{"formula": "diffusion of the Ni vacancy along the Σ3 (111)[1-10] symmetric tilt grain boundary in fluorite NiSi2", "xc": "PBEsol", "remark": "not checked against measurements", "segregation energy referenced to the identical defect in bulk NiSi2 (negative values favor segregation) [eV]": -0.09}